DFT results

| formula | theory | remark | VBO (film − the substrate) [eV] | CBO (film − the substrate) [eV] |
|---|---|---|---|---|
| GaAs(110) on top of hexagonal MoS2(0001) | r²SCAN+rVV10 with HSE06 band edges | - | 0.470 | 0.330 |
| c-BN(110) on top of cubic LaAlO3(110), fit 3 | r²SCAN+rVV10 with HSE06 band edges | - | 1.34 | 2.26 |
| Rh2S3(100) on top of Si(100) | r²SCAN+rVV10 with HSE06 band edges | - | -0.182 | -0.152 |
| NaTmS2(10-14) on top of GaAs(100) | r²SCAN+rVV10 with HSE06 band edges | 4f levels left out | -2.14 | -0.281 |
| Ca3V2O8(100) on top of AlNbO4(20-1) | r²SCAN+rVV10 with HSE06 band edges | - | 0.116 | 0.00254 |
| P21/c La2SiO5(10-1) on Pnnm RuSb2(010) | r²SCAN+rVV10 with HSE06 band edges | - | -2.52 | 3.20 |
| ScAuSn(100) on top of tetragonal BaTiO3(100) | r²SCAN+rVV10 with HSE06 band edges | - | 3.40 | 0.276 |
| Ba2ZnAs2(010) on top of monoclinic HfO2(11-1) | r²SCAN+rVV10 with HSE06 band edges | - | 3.87 | -0.675 |